Calculations on Au3Cu (space group Pmmm) with vdW-DF-cx yield a mean density of states in a window of roughly ±0.2 eV centred on E_F of 0.271 states/eV per atom and a Fermi-surface average of v_F of 10.92 10⁵ m/s. Calculations on a film with its surfaces parallel to the (101) planes of NbIr (film thickness ~9 Å) with PBEsol+SOC yield a mean density of states in a window of roughly ±0.2 eV centred on E_F of 0.918 states/eV per atom. Calculations on the (100) face of V3Mo8 (space group C2/m) (9.4 Å thick) with BEEF-vdW yield a mean density of states in a window of roughly ±0.2 eV centred on E_F of 0.845 states/eV per atom. With r2SCAN+D3(BJ), we obtain for a 2D slab of Zr2SeTe3 (space group P-3m1) (3-layer stack) a mean density of states in a window of roughly ±0.2 eV centred on E_F of 0.142 states/eV per atom. With BLYP, we obtain for the (100) face of Mg3Rh2Zn4 (space group C2/m) (8.3 Å thick) a mean density of states in a window of roughly ±0.2 eV centred on E_F of 0.341 states/eV per atom. With vdW-DF2, we obtain for the (11-20) face of Ti2PBi (space group P63/mmc) (9.1 Å thick) a mean density of states in a window of roughly ±0.2 eV centred on E_F of 0.668 states/eV per atom. With r²SCAN, we obtain for a film with its surfaces parallel to the (001) planes of Mg2Sc2Zr (around 11 Å in thickness, indices relative to the ordered structure's axes, outermost Mg exchanged for Hg) a mean density of states in a window of roughly ±0.2 eV centred on E_F of 1.141 states/eV per atom. With rev-vdW-DF2, we obtain for a film with its surfaces parallel to the (001) planes of TaNb11 (t ≈ 15 Å, outermost Nb atoms replaced with W) a mean density of states in a window of roughly ±0.2 eV centred on E_F of 1.453 states/eV per atom. With r²SCAN, we obtain for the (100) surface of LaMnRuP2 (space group I-4m2) (4.0 Å film) a mean density of states in a window of roughly ±0.2 eV centred on E_F of 0.379 states/eV per atom, a spin polarisation in the vicinity of the Fermi level of 43.75 % and a highest spin moment of any atom of 2.716 μB. Calculations on Ti2Mo2Ru (space group I4/mmm) with HSE06 yield a mean density of states in a window of roughly ±0.2 eV centred on E_F of 0.401 states/eV per atom. Calculations on the (110) surface of HfNb2CN2 (space group I4mm) (4.4 Å film) with rev-vdW-DF2 yield a mean density of states in a window of roughly ±0.2 eV centred on E_F of 0.500 states/eV per atom. Calculations on the (110) face of Cs2HgF6 (space group Fm-3m) (9.6 Å thick) with PBEsol (remark: doubtful: the cells may be in different spin or electronic states, so their differences needn't come from the stated change) yield a mean density of states in a window of roughly ±0.2 eV centred on E_F of 1.117 states/eV per atom. With r²SCAN, we obtain for the (001) face of WPt2Ni2 (space group C2/m) (8.6 Å thick) a mean density of states in a window of roughly ±0.2 eV centred on E_F of 1.081 states/eV per atom. With HSE06, we obtain for Fe2Co (space group P-6m2) (remark: doubtful: a missing or small moment may come from starting with too little spin, or none) a mean density of states in a window of roughly ±0.2 eV centred on E_F of 0.889 states/eV per atom. Calculations on the (100) face of Mn5Al (space group Cmmm) (5.8 Å thick) with PBEsol (remark: doubtful) yield a mean density of states in a window of roughly ±0.2 eV centred on E_F of 1.105 states/eV per atom, a spin polarisation in the vicinity of the Fermi level of 4.74 % and a highest spin moment of any atom of 3.203 μB. Calculations on the (001) face of ZrTiN (space group C2/m) (14.8 Å thick) with HSE06 yield a mean density of states in a window of roughly ±0.2 eV centred on E_F of 0.563 states/eV per atom.